DFT results

r²SCAN gives Re on Ga's site in wurtzite GaN [P63mc] (charge +4, atom: Re with 4 N at 1.83 to 1.84 Å, part of the defect) a QTAIM atomic charge of Re in the ground state of 2.23 e.